amorphous phase of InGaZnO4 (3 K/ps quench), O atom (bonded to 2 In and 2 Zn; 3.36 Å from the defect) at an O vacancy holding two H (charge +2; as one H on metal and a hydroxyl; the missing O was bonded to 2 In, 1 Ga and 1 Zn; nearest metals Ga at 1.9 Å, Zn at 2.1 Å, In at 2.3 Å, In at 2.5 Å and Zn at 3.3 Å) / LAK on r²SCAN geometries (remark: such values missed their lab check; a learned potential made the glass; the sign means little, as η is near 1) / ¹⁷O quadrupole coupling C_Q (eQV_zz/h) -1.42 MHz